Within r2SCAN meta-GGA, cubic Cd4TeS3 [Pm-3m, No. 221] (remark: doubtful: the cell and its end members may not have kept one structure) is found to have a ΔE_mix vs. Fm-3m CdTe and Fm-3m CdS of 83.41 meV atom⁻¹.